Calculated properties

According to rev-vdW-DF2, Al(Me-amd) adsorbed on Al/Sc-terminated Al3Sc(111) (Me-amd: N,N'-dimethylacetamidinate) has a shortest bond from adsorbate Al to surface Al of 2.52 Å, a shortest bond from adsorbate Al to surface Sc of 3.25 Å, a shortest bond from adsorbate N to surface Sc of 2.26 Å, a longest C-N bond length within the adsorbate of 1.47 Å, a C-C bond length within the adsorbate of 1.51 Å and a Al-N bond length within the adsorbate of 1.88 Å.